DFT results

r2SCAN predicts that Li$_4$Au$_3$Sb [No. 139] has a ΔH$_f$ of -0.55 eV per atom.

MEAM (force field) predicts that Co$_{13}$Fe$_3$ [No. 38] has a wavenumber of the lowest-lying optical phonon at the Brillouin zone centre (negative if imaginary) of 107.3 cm⁻¹.

HSE06+D3 predicts that C$_{14}$H$_4$Br$_{10}$ [No. 2] (under 1 GPa) has a calculated smallest valence-to-conduction band gap at the same k-point of 3.738 eV and a m$_h$* (harmonic average over directions) of 1.866 m₀.

PBEsol predicts that UPt$_2$Ge$_2$ [No. 129] has a V/N of 18.1 A^3/atom.

PBE0 predicts that CuReO$_4$ [No. 110] has a calculated smallest valence-to-conduction band gap at the same k-point of 3.751 eV, a Voigt–Reuss–Hill shear modulus of 10.51 GPa, an isotropic Young's modulus in the Voigt–Reuss–Hill (VRH) scheme of 28.62 GPa, an elastic constant C$_{11}$ of 48.74 GPa, an elastic constant C$_{12}$ of 18.17 GPa and an elastic constant C$_{13}$ of 32.84 GPa.

PET-OMat-S (machine-learned potential) predicts that Ti$_2$NbSb [No. 40] has a Voigt–Reuss–Hill shear modulus of 40.27 GPa, an isotropic Young's modulus in the Voigt–Reuss–Hill (VRH) scheme of 108.8 GPa, a ν$_{VRH}$ of 0.351, a longitudinal sound velocity v$_l$ (polycrystalline) of 4.964 km s⁻¹, an isotropic aggregate V$_S$ of 2.377 km s⁻¹ and a Debye temperature (elastic) of 303.2 K.

PBEsol predicts that SrAg2IrF8 [P2/m] has a V/N of 14.4 A^3/atom.

PBEsol+SOC gives Ni$_6$Pd$_2$Sn$_3$Sb [No. 25] an electronic DOS in a window of about ±0.4 eV centered on the Fermi energy of 0.656 states/eV per atom.

r2SCAN+SOC predicts that NaPrRuH6 [P4/nmm] has a calculated energy band gap of 0.00 eV.

PBEsol gives Mg$_2$SnO$_4$ [No. 36] a ΔH$_f$ of -2.27 eV per atom.

PBEsol predicts that BaTa$_2$S$_6$ [No. 12] ((100) plane strained biaxially by +1%) has a V/N of 26.6 A^3/atom.

PET-OMat-S (machine-learned potential) predicts that RuAgCo [No. 25] has a Voigt–Reuss–Hill shear modulus of 70.83 GPa, an isotropic Young's modulus in the Voigt–Reuss–Hill (VRH) scheme of 184.2 GPa, a ν$_{VRH}$ of 0.301, a longitudinal sound velocity v$_l$ (polycrystalline) of 4.890 km s⁻¹, an isotropic aggregate V$_S$ of 2.611 km s⁻¹ and a Debye temperature (elastic) of 358.0 K.

r2SCAN+D3(BJ) gives C$_2$H$_{12}$Ga$_2$N$_2$ [No. 14] a V/N of 9.4 A^3/atom.

HISS gives KRb3Li4Te4 [Amm2] (remark: doubtful: it includes the strain energy of another functional's geometry) an energy difference ΔE with respect to the I4mm ordered configuration of -0.001 meV/atom.

r2SCAN predicts that Co5Pd [P-3m1] has a ρ of 9.530 g/cm3, an avg. NN distance r$_{NN}$ of 2.478 Å, an a-axis length of 2.554 Å, a c-axis length of 12.37 Å and a ⟨d⟩ from the Co site to its 12 NNs of 2.533 Å.

PBEsol gives V$_4$Co$_5$Bi$_5$ [No. 82] (constrained to the V$_4$Co$_5$Sb$_5$ lattice) a CBM effective mass of 1.06 m₀.